Within PBE+D3(BJ), ordered InP0.5As0.5 in P-4m2 (uniaxial strain ∥ [100]: +3%, transverse dimensions constant) is found to have an E(ε) − E(0) of 7.231 meV atom⁻¹ and a uniaxial stress (+ tensile, − compressive) of 2.818 GPa.

Within HSE06@PBE, a 2D form of ordered SnS1.8Se0.2 (+1% in-plane biaxial strain) is found to have a calculated VBM–CBM gap of 1.97 eV.

ordered Ge0.625Si0.375 in Cm (under biaxial strain of -1.5% in the (001) plane) was studied in PET-OMAD-S (machine-learned potential), where its volume equals 21.2 Å3/atom.

Within r2SCAN, PtPdTe4 in P2_1/c is found to have a volume of 24.6 Å3/atom.